{"formula": "Cu₂HgSnSeTe₃", "sg": "Cm", "case": "S at the Se position, 1/4 substitution", "xc": "DFT-HSE06", "electronic DOS in a window of about ±0.4 eV centered on the Fermi energy [states/eV per atom]": 0.037}
{"formula": "PtIn₅", "sg": "Fmmm", "xc": "HISS", "electronic DOS in a window of about ±0.4 eV centered on the Fermi energy [states/eV per atom]": 0.178}
{"formula": "Ba₂AgZn₃In₄", "sg": "P-4m2", "case": "neutral H interstitial defect, 30-atom simulation cell", "xc": "DFT-HSE06", "electronic DOS in a window of about ±0.4 eV centered on the Fermi energy [states/eV per atom]": 0.422}
{"formula": "MgSc₄AgZn₂(11-20)", "sg": "R-3m", "case": "11.9 Å thick", "xc": "DFT (LDA)", "remark": "doubtful: it includes the strain energy of another functional's geometry", "surface energy [J/m2]": 1.58}
{"formula": "La₃W₂N₆", "sg": "I4/mmm", "case": "neutral B interstitial defect, 33-atom simulation cell", "xc": "DFT-r2SCAN", "maximum change in position of a host atom [Å]": 1.528}
{"formula": "ordered Bi₂Se₀.₅Te₂.₅(010)", "sg": "C2/m", "case": "4.3 Å thick", "xc": "HSE12", "theoretical band-gap energy [eV]": 0.83}
{"formula": "PtSSe", "sg": "Pm", "case": "free-standing 2D crystal, 2-layer", "xc": "rVV10", "ionisation energy [eV]": 5.47}
{"formula": "Hf₂In₅(100)", "sg": "P4/mbm", "case": "15.3 Å thick", "xc": "DFT-r2SCAN", "surface energy [J/m2]": 1.28}
{"formula": "CuAuO₂", "sg": "P2₁/m", "xc": "DFT (LDA)", "theoretical band-gap energy [eV]": 0.00}
{"formula": "ZrPt₂Si₂", "sg": "P4/nmm", "xc": "PET-OMat-S (machine-learned potential)", "heat of formation [eV atom⁻¹]": -0.90}
{"formula": "Cd₂Hg₃ZnSe₆", "sg": "P3m1", "xc": "DFT-r2SCAN", "unit cell dimension a [Å]": 4.291, "unit-cell edge length c [Å]": 21.20}
{"formula": "Ti₃Cr₂Si₃", "sg": "P6₃/mcm", "case": "Hf at the Ti position, 1/12 substitution", "xc": "DFT-HSE06", "electronic DOS in a window of about ±0.4 eV centered on the Fermi energy [states/eV per atom]": 0.422}